Ta2GeSn (P3m1); PBE; N(E) within ~0.2 eV of EF 1.320 states/eV per atom; average band velocity magnitude at EF 3.166 10⁵ m/s
cubic perovskite SrFeO3 (Pm-3m), ferromagnetic order; PBEsol; formation energy per atom -2.3 eV/atom
Mn2Fe3Ni5 (P2/m), biaxially strained by -1.5% in the (001) plane; MACE-MPA-0 (machine-learned potential); E_strain 4.464 meV/atom; average in-plane stress (tensile positive) -4.199 GPa
Nb2Mo2GeSi7 (P4mm); PET-MAD-S 1.6 (machine-learned potential); lowest optical phonon frequency at Γ (imaginary shown as negative) 104.5 cm⁻¹
WTiV2S8 (C2/m); PBE; cell volume per atom 18 Å³/atom
NaMoO2 (R-3m), +1.5% equibiaxial strain in (11-20), other strain components zero; LDA; N(E) within ~0.2 eV of EF 0.274 states/eV per atom; average band velocity magnitude at EF 6.165 10⁵ m/s
β-Si3N4, uniaxial [0001] strain of -1.5%, laterally clamped; GFN1-xTB (tight binding); me* 1.22 m_0; vs experiment: Si3N4 (amorphous): electron mass 0.5 m_e (film, approximate value)
Mn2P2S3Se3 (R3), +1% biaxial strain in the (0001) plane, other dimensions held; vdW-DF-cx; net spin moment 0.0 Bohr magnetons per atom
Ba2BiTaS6 (Fm-3m); PBE (remark: doubtful); me* 0.64 m_0
Cs2Pb2Cl3I3 (Pmm2), at 0.5 GPa; PBE; cell volume per atom 44 Å³/atom
Sc4AlN5 (I4/mmm); PET-OMAD-S (machine-learned potential); C44 173.4 GPa; Poisson's ratio (Voigt–Reuss–Hill average) 0.174; polycrystalline longitudinal elastic wave velocity vl 9.880 km s⁻¹; isotropic aggregate VS 6.208 km s⁻¹; elastic-constant Debye temperature TD 924.7 K
CoCu (R-3m), at 10 GPa; MACE-MPA-0 (machine-learned potential); cell volume per atom 11 Å³/atom
CuO, nanosheet; PBE; lowest optical phonon frequency at Γ (imaginary shown as negative) 121.4 cm⁻¹
TiO2 (P3121); GLLB-SC; calculated band gap 5.9 eV; vs experiment: TiO2 (phase not stated): band gap 3.0 eV (298 K)
In5C3N (P63mc); PBEsol; cell volume per atom 17 Å³/atom
BiNbS2Se2, nanosheet, +1.5% in-plane biaxial strain; PBE; electron affinity (EA) 5.2 eV
Sn7Si (P3m1), biaxially strained by -1.5% in the (0001) plane; LDA; cell volume per atom 30 Å³/atom
GeSiO4 (Cmmm), biaxially strained by +1.5% in the (001) plane; revPBE+D3(BJ); E_strain 4.963 meV/atom; average in-plane stress (tensile positive) 6.161 GPa
WTi3Si4 (Pmm2), +1% equibiaxial strain in (001), other strain components zero; PBE; N(E) within ~0.2 eV of EF 0.501 states/eV per atom; E_strain 3.186 meV/atom; average in-plane stress (tensile positive) 3.749 GPa
B2 AlRh (Pm-3m); PBEsol; isotropic aggregate VS 3.491 km s⁻¹; elastic-constant Debye temperature TD 491.9 K
In3GaAl2N6 (Cm), biaxially strained by +2% in the (100) plane; PBE; hole effective mass (harmonic mean over directions) 0.323 m_0; E_strain 8.220 meV/atom; average in-plane stress (tensile positive) 4.945 GPa
ZrSiCSn (R3m); rev-vdW-DF2; cell volume per atom 18 Å³/atom
Mn6Co2CN (P4/mmm), with the lattice vectors of Mn6Hg2CN; PBE; net spin moment 2.2 Bohr magnetons per atom
Ca2FeMoO6 double perovskite, +3% equibiaxial strain in (010), other strain components zero; PBEsol (remark: doubtful); E_strain 23.59 meV/atom; average in-plane stress (tensile positive) 11.40 GPa
Cu2O (Pn-3m); GW (G0W0 from PBE); calculated band gap 1.3 eV; vs experiment: band gap 2.16 eV
WVS2Se2, nanosheet; PBE (remark: doubtful); electron work function 5.4 eV
SnSiO4 (Cmmm), ε_[100] = +1%, uniaxial; r²SCAN; cell volume per atom 10 Å³/atom
MnFe7B4 (Amm2), at p = 2.5 GPa; PBE; N(E) within ~0.4 eV of EF 0.869 states/eV per atom; spin polarization ratio near the Fermi energy -3.44 %; maximum site-projected spin moment 1.823 μ_B
SrAl2SnO6 (Imm2); r²SCAN; calculated smallest valence-to-conduction band gap at the same k-point 1.770 eV
HfSTe, nanosheet, +0.5% in-plane biaxial strain; MS2; E_strain 0.025 meV/atom; mean in-plane 2D stress (positive = tensile) 0.354 N/m
MgZnO2 (Ima2); PBEsol; me* 0.25 m_0
InGa5P6 (Cm); PBE; formation energy per atom -0.4 eV/atom